## GaFe3O6 [R3]
SCAN results
N(E) within ~0.4 eV of E$_F$: 0.447 states/eV per atom
spin polarisation near the Fermi level: -28.30 %
largest local magnetic moment (spin contribution): 4.019 μ_B

## Hf$_3$W$_3$Al$_2$C$_4$ [No. 156], zirconium dopant on a hafnium site (site 2 of 3), 1 in 12
GGA-PBE results
remark: doubtful: the cells may differ in a second way, such as a distortion that only some of them made, so their differences needn't come from the stated change
N(E) within ~0.4 eV of E$_F$: 0.365 states/eV per atom

## HfTaSSe3 [Cm], Sb substituting for S, 16.7% Sb
rev-vdW-DF2 results
N(E) within ~0.4 eV of E$_F$: 0.356 states/eV per atom

## InLiO [P4/mmm], neutral In-on-Li antisite, 24-atom cell
PW91 results
N(E) within ~0.4 eV of E$_F$: 0.152 states/eV per atom

## TaNbN2 [Pmm2], O substituting for N (next to 2 Nb and 4 Ta), 6.25% O
GGA-PBEsol results
N(E) within ~0.4 eV of E$_F$: 0.083 states/eV per atom

## cadmium germanium arsenide [No. 38]
r2SCAN+D3(BJ) results
remark: doubtful: the average over energy may be far from the value at the Fermi level itself, and can even change the other way
N(E) within ~0.4 eV of E$_F$: 0.260 states/eV per atom

## Nb2CN [Pmmn]
GGA-PBE results
N(E) within ~0.4 eV of E$_F$: 0.410 states/eV per atom

## WC-type zirconium monotelluride
GGA-PBE results
N(E) within ~0.4 eV of E$_F$: 0.290 states/eV per atom

## TaV$_2$ Laves phase [No. 227], neutral vacancy on the vanadium sublattice, 24-atom cell
GGA-PBEsol results
N(E) within ~0.4 eV of E$_F$: 1.055 states/eV per atom

## LaSbTe [No. 129], neutral vacancy on the lanthanum sublattice, 24-atom cell
GGA-PBEsol results
remark: doubtful
N(E) within ~0.4 eV of E$_F$: 0.497 states/eV per atom

## PtCoFe$_6$ [No. 166], neutral vacancy on the platinum sublattice, 32-atom cell
GGA-PBEsol results
N(E) within ~0.4 eV of E$_F$: 0.780 states/eV per atom
spin polarisation near the Fermi level: -23.00 %
net spin magnetization integrated over the cell: 70.89 μ_B
largest local magnetic moment (spin contribution): 2.774 μ_B

## Sn$_3$CGe$_2$ [No. 156], neutral vacancy on the tin sublattice (next to 1 C), 24-atom cell
r²SCAN results
remark: doubtful
N(E) within ~0.4 eV of E$_F$: 0.317 states/eV per atom

## Ba$_2$IrO$_4$ [No. 139]
GGA-PBE results
N(E) within ~0.4 eV of E$_F$: 0.420 states/eV per atom

## HfZr7C3N5 [Cm]
r²SCAN results
N(E) within ~0.4 eV of E$_F$: 0.257 states/eV per atom
mixing enthalpy with respect to C2/m HfZr$_7$N$_8$ and C2/m HfZr$_7$C$_8$: -48.46 meV/atom

## NbSiC2 [P3m1], N substituting for C (next to 3 Nb and 1 Si), 25% N
GGA-PBEsol results
N(E) within ~0.4 eV of E$_F$: 0.390 states/eV per atom

## IrCoAl2 [P4/mmm]
GGA-PBE results
N(E) within ~0.4 eV of E$_F$: 0.320 states/eV per atom
spin polarisation near the Fermi level: 13.02 %
largest local magnetic moment (spin contribution): 0.260 μ_B

## ordered GaP$_{0.5}$Sb$_{0.5}$ [No. 160], neutral hydrogen at an interstitial site, 28-atom cell
r2SCAN+SOC results
N(E) within ~0.4 eV of E$_F$: 0.119 states/eV per atom

## PtPdSi [I-4m2], Co substituting for Pd, 1 in 8
GGA-PBE results
N(E) within ~0.4 eV of E$_F$: 0.376 states/eV per atom

## Nb$_4$N$_5$ [No. 87]
GGA-PBEsol results
N(E) within ~0.4 eV of E$_F$: 0.241 states/eV per atom

## Mg$_2$AlB$_6$ [No. 191], neutral vacancy on the boron sublattice (site 1 of 2), 36-atom cell
GGA-PBE results
N(E) within ~0.4 eV of E$_F$: 0.175 states/eV per atom

## CrTiN$_2$ [No. 123]
GGA-PBEsol results
N(E) within ~0.4 eV of E$_F$: 0.474 states/eV per atom
spin polarisation near the Fermi level: 13.95 %
largest local magnetic moment (spin contribution): 2.295 μ_B

## Mn$_2$Co$_2$N [No. 65], carbon dopant on a nitrogen site, 1 in 5
GGA-PBEsol results
N(E) within ~0.4 eV of E$_F$: 0.867 states/eV per atom
spin polarisation near the Fermi level: 17.66 %
net spin magnetization integrated over the cell: 32.5 μ_B
largest local magnetic moment (spin contribution): 2.072 μ_B

## ZrWC$_2$ [No. 166], hafnium dopant on a zirconium site, 1 in 7
LDA results
N(E) within ~0.4 eV of E$_F$: 0.293 states/eV per atom

## Ti$_4$AlGeC$_2$ [No. 187], neutral antisite aluminum on the germanium sublattice, under -1.2% of biaxial strain in the (0001) plane (on the ordered crystal's own axes), 32-atom cell
GGA-PBE results
N(E) within ~0.4 eV of E$_F$: 0.390 states/eV per atom

## GaGe$_2$SbTe$_5$ [No. 156]
rVV10 results
N(E) within ~0.4 eV of E$_F$: 0.388 states/eV per atom

## Sc$_4$CuAgAl$_2$ [No. 123]
LDA results
N(E) within ~0.4 eV of E$_F$: 0.838 states/eV per atom
mixing enthalpy with respect to Fm-3m Sc$_2$CuAl and Fm-3m Sc$_2$AgAl: -1.606 meV/atom

## A15 Nb3Al [Pm-3n], Hf substituting for Nb, 1 in 24
optB88-vdW results
N(E) within ~0.4 eV of E$_F$: 1.214 states/eV per atom

## Si4C3Ge [Pm], B substituting for C (site 3 of 3), 16.7% B
GGA-PBEsol results
N(E) within ~0.4 eV of E$_F$: 0.082 states/eV per atom

## ordered Hf$_{0.5}$Ti$_{0.5}$Si$_2$ [No. 22], neutral vacancy on the silicon sublattice (next to 3 Hf, 9 Si and 2 Ti), 36-atom cell
GGA-PBE results
N(E) within ~0.4 eV of E$_F$: 0.429 states/eV per atom

## D024 HfPd$_3$
GGA-PBE results
N(E) within ~0.4 eV of E$_F$: 0.152 states/eV per atom

## CrNb$_3$S$_6$ [No. 182], neutral vacancy on the niobium sublattice (site 1 of 2), 40-atom cell
r²SCAN results
N(E) within ~0.4 eV of E$_F$: 0.187 states/eV per atom
spin polarisation near the Fermi level: 29.90 %
net spin magnetization integrated over the cell: 10.36 μ_B
largest local magnetic moment (spin contribution): 2.660 μ_B

## delta-titanium hydride [No. 225], lead dopant on a titanium site, 1 in 8
GGA-PBEsol results
N(E) within ~0.4 eV of E$_F$: 0.461 states/eV per atom